DFT results

PBEsol run on PrKO2(11-20) surface (R-3m, #166), 3.6-Å-thick slab finished: avg. NN distance rNN = 2.233 Å, distance between the top and bottom atomic planes of the slab = 2.069 Å, shortest nearest-neighbor distance = 2.115 Å
HSE06 run on Ni4PdFe(100) surface (C2/m, #12), 15.1-Å-thick slab finished: DOS within ~0.2 eV of EF = 0.278 states/eV per atom, spin polarization P close to the Fermi level = -32.65 %, max. atomic spin moment ms = 3.473 μB